First-principles data

We ran DFT-HSE06 on a near-interface V_As in a pseudomorphic In0.5Al0.5As/In0.5Ga0.5As(001) heterostructure (3.7 Å deep in In0.5Ga0.5As from interface 1, site coordinated by 2 Ga and 2 In) (remark: one site in one model; one charge is only metastable; not converged with the cell's size; this method missed its lab check; includes rebonding) and found that its Franck–Condon (vertical) charge transition level, -1 → -2, above the In0.5Ga0.5As valence band edge is 1.59 eV, its relaxation energy after the vertical transition from charge -1 to -2 is 0.41 eV, its Franck–Condon (vertical) charge transition level, -2 → -1, above the In0.5Ga0.5As valence band edge is 0.68 eV, its relaxation energy after the vertical transition from charge -2 to -1 is 0.50 eV and its configuration-coordinate difference ΔQ between the -1 and -2 charge states is 9.1 amu^½ Å.